PBEsol gives a sheet of H4MgMnO4 (remark: not the ground state; doubtful: the cell and its end members may not have kept one structure) an enthalpy of mixing from the two-dimensional end members H2MgO2 and H2MnO2 of the same structure type of 0.897 meV/atom.